Computed values

orthorhombic Ni6In2SnSb (nickel indium tin antimonide) (Pmm2, No. 25) by optB86b-vdW -> density of states within about 0.2 eV of the Fermi energy 0.607 states/eV per atom
MoCo5 (Cmmm) by LDA -> density of states within about 0.2 eV of the Fermi energy 1.403 states/eV per atom, electron spin polarization in an energy window around EF -20.97 %, largest atomic spin magnetic moment 1.135 μ_B
monoclinic AlGa2InP2N2 (P2, No. 3), +1% axial strain in the [010] direction by AM05 -> density of states within about 0.2 eV of the Fermi energy 0.077 states/eV per atom
HgSc2Zr (P4/mmm) by BEEF-vdW -> density of states within about 0.2 eV of the Fermi energy 1.068 states/eV per atom, average vF 2.426 10⁵ m/s
cubic Cu3BiSe4 (copper bismuth selenide) (P-43m, No. 215) by rev-vdW-DF2 -> density of states within about 0.2 eV of the Fermi energy 0.619 states/eV per atom
orthorhombic PtCuNi2Al4 intermetallic (Amm2, No. 38) by PBEsol -> density of states within about 0.2 eV of the Fermi energy 0.310 states/eV per atom
MoPd7 (I4/mmm), -2.25% biaxial strain in the (100) plane by HSE06 -> density of states within about 0.2 eV of the Fermi energy 0.643 states/eV per atom, E_strain 11.60 meV per atom, mean in-plane stress σ∥ (positive = tensile) -5.832 GPa
Fe2CoNi (P4/mmm), -4.5% biaxial strain in the (110) plane, other dimensions held by LDA (VWN) -> density of states within about 0.2 eV of the Fermi energy 1.209 states/eV per atom, average vF 2.312 10⁵ m/s, electron spin polarization in an energy window around EF -55.45 %, largest atomic spin magnetic moment 2.459 μ_B